Calculations on YReNSeF2 (Immm) with r2SCAN+rVV10 yield a magnetic moment of 0.00 μB/atom.
With r2SCAN, we obtain for Nb3C3Sb (Pmmm) (remark: the magnetic order is undecided) a magnetic moment of 0.03 μB/atom.
Calculations on Y2TiN2 (Pbcm) with r2SCAN yield a formation energy of -1.56 eV/atom.
With TASK, we obtain for VPO5 (Pmmn) a theoretical excess of the least direct gap over the band gap in TASK of 0.00 eV.
With r2SCAN, we obtain for ScTa6Ge (Pmmn) a magnetic moment of 0.00 μB/atom.
With r2SCAN+rVV10, we obtain for Fr2SbH (Pnma) a volume of 41.1 Å³/atom.
With r2SCAN+rVV10, we obtain for BiSc2F3 (P63/mmc) a formation energy of -2.90 eV/atom.
Calculations on ZnAl2Se4 (zinc aluminum selenide) (P-42c) with DD-r2SCANH with spin-orbit coupling yield an excess of the least direct gap over the band gap by DD-r2SCANH of 0.00 eV.
Calculations on BiInTeSe (R-3m) with r2SCAN+rVV10 yield a shear modulus of 24 GPa and a Young's modulus of 59 GPa.
Calculations on Li6Ta3Cl13 (Fm-3m) with r2SCAN yield a volume of 23.4 Å³/atom.
With r2SCAN+rVV10, we obtain for Sn2Nb2O5 (P-1) a magnetic moment of 0.00 μB/atom.
With r2SCAN+DMFT at 600 K with a fixed double counting, paramagnetic, we obtain for WFe2Be (Fm-3m) (double counting: fixed, bands: r2scan, kelvin: 600) a paramagnet's largest lasting local moment along one axis by DMFT of 0.07 μB and a largest instantaneous local moment along one axis by DMFT of 1.61 μB.
Calculations on L12-ordered CoNi3 with r2SCAN yield a density of 9.20 g/cm³, an energy above competing phases of 26 meV/atom, a cohesive energy of 4.66 eV/atom and a states at Fermi level of 1.11 per eV per atom.
With r2SCAN+U, we obtain for La2CuFeO6 (R-3) a volume of 11.8 Å³/atom.
With r2SCAN, we obtain for the CrMnFeC(012) surface (Pna21) a surface energy of 2.15 J/m2.
Calculations on Li2Mn3SiO6 (P31m) with r2SCAN+U (remark: the magnetic order is undecided) yield a largest atomic moment of 3.94 μB, a magnetisation of 0.00 T and a lead of parallel spins over the best other order of -124 meV per magnetic atom.
Calculations on TiWSn2 (P4/n) with r2SCAN yield a volume of 21.6 Å³/atom.
With r2SCAN+U+rVV10, we obtain for Cu2OF2 (Fddd) a magnetic moment of 0.00 μB/atom.
Calculations on Mg2TiNbO5N (P1) with r2SCAN yield a volume of 10.8 Å³/atom.
With r2SCAN, we obtain for Zr2CoSi (P21/m) (no spin) a formation energy of -0.61 eV/atom.
Calculations on BaFe2O4 (barium monoferrite) (R-3m) with HSE06 yield a theoretical least direct gap of 3.27 eV.
With r2SCAN+rVV10, we obtain for Co3In3P4 (P1) (remark: the magnetic order is undecided) a largest atomic moment of 0.27 μB, a magnetisation of 0.02 T, a size of the spin polarisation at Fermi level of 14 % and a lead of parallel spins over the best other order of 0.0 meV per magnetic atom.
With r2SCAN+rVV10, we obtain for the (112) surface of AgMn2AlTe4 (I-4) (remark: may be polar) a surface energy of 0.56 J/m2.
With r2SCAN, we obtain for MgTi3B (Pm-3m) a formation energy of -0.15 eV/atom.
Calculations on Co3Cu5 (R-3m) with r2SCAN+DMFT at 600 K with a fixed double counting, paramagnetic yield a paramagnet's gap by DMFT of 0.0 eV, a largest instantaneous local moment along one axis by DMFT of 1.54 μB and a paramagnet's largest lasting local moment along one axis by DMFT of 0.60 μB.
With r2SCAN+U+rVV10, we obtain for interstitial H in Pb4Fe3ScO4(BO3)4 (P-1) a binding energy of one added H atom of -0.10 eV, a volume that one added H atom takes up of 7.1 Å³ and a change of the cell's net moment with one H atom added of -1 μB.
Calculations on Cu7Ge8Sb5S24 (P1) with optB86b-vdW yield a density of 3.94 g/cm³ and an energy above competing phases of 51 meV/atom.
With HSE06, we obtain for La2CuTiO6 (C2/c) a lead of parallel spins over the best other order of -132 meV per magnetic atom.
With r2SCAN, we obtain for Cr3Fe3BeGe2 (P-62m) a density of 6.77 g/cm³, a cohesive energy of 3.94 eV/atom and a states at Fermi level of 0.592 per eV per atom.
Calculations on Zn3Fe2Al4Te12 (Cm) with r2SCAN+rVV10 yield a theoretical band gap of 0.00 eV.
With r2SCAN+U, we obtain for MgAs2O6 (P-31m) a formation energy of -1.87 eV/atom.
With r2SCAN+U, we obtain for RhVOF4 (Cc) a theoretical band gap of 0.00 eV.